## corundum-type V2O3, -2% uniaxial strain along [1-100]
DFT (PBE) results
density of states within about 0.2 eV of the Fermi energy: 0.913 states/eV per atom
max. atomic spin moment ms: 1.042 μ_B
total energy per atom referenced to zero strain: 2.282 meV per atom
uniaxial stress (+ tensile, − compressive): -3.703 GPa
lab value: unstrained V2O3 (R-3c): ordered moment = 1.2 μB (for V)

## Cs4SnS4 (space group P-43m), -0.75% uniaxial strain along [110]
PET-MAD-S 1.6 (machine-learned potential) results
V/N: 38.2 Å³ per atom